{"compound": "adsorbed CHC(C)OH on Ir(211)", "method": "rev-vdW-DF2", "d(C_ads–Ir_surf), shortest [angstrom]": 1.97, "r_max(C–C), adsorbate-internal bonds [angstrom]": 1.44, "adsorbate C–H bond length [angstrom]": 1.10, "adsorbate C–O bond length [angstrom]": 1.33, "adsorbate O–H bond length [angstrom]": 0.99}